crystal  symmetry  theory  net magnetization [μ_B/atom]
Hf2Ge2TeSe  P4mm  r2SCAN+rVV10  0.0
YScSiS  Cmcm  r²SCAN  0.0